At the GGA-PBE level, hexagonal La-Mn-Al compound La16Mn2Al11 [P-62m, No. 189] shows an atomic volume of 27.9 Å3/atom.
At the GGA-PBEsol level, hexagonal Y2Sr2CP2 [P-6m2, No. 187] (uniaxial strain ∥ [1-100]: +1.5%) shows an electronic DOS in a window of about ±0.2 eV centered on the Fermi energy of 0.195 states/eV per atom, a strain-induced change in total energy of 0.957 meV atom⁻¹ and a longitudinal stress in uniaxial tension (+) or compression (−) of 0.843 GPa.
According to GGA-PBEsol, tetragonal zirconium titanium nitride (ZrTi2N3) [I4/mmm, No. 139] ((001) plane strained biaxially by +2%) has a calculated E_g of 0.00 eV.
At the MACE-MPA-0 (machine-learned potential) level, FeSi-type RuSi [P2_13, No. 198] shows a bulk elastic modulus of 195 GPa.
At the HSE06@PBE level, monoclinic LiKH2Te2 [Pm, No. 6] (uniaxial strain ∥ [001]: -0.8%) shows a calculated E_g of 3.10 eV.
According to GGA-PBE, titanium nitride (TiN) (uniaxial strain ∥ [001]: -1.5%) has a calculated E_g of 0.00 eV. Measurements on unstrained TiN (rock-salt (B1), Fm-3m) find a band gap of 0 eV (a metal, no gap).
According to HSE06@PBE, monoclinic indium gallium aluminum arsenide (InGa2Al3As6) [Pm, No. 6] (+3% shear deformation between [010] and [001]) has a calculated lowest direct band-gap energy E_dir of 1.435 eV.
At the PET-MAD-S 1.6 (machine-learned potential) level, tetragonal strontium nickel arsenide (SrNi2As2) [I4/mmm, No. 139] ((001) plane strained biaxially by +1%) shows a strain-induced change in total energy of 1.409 meV atom⁻¹ and an average in-plane stress (tensile positive) of 1.232 GPa.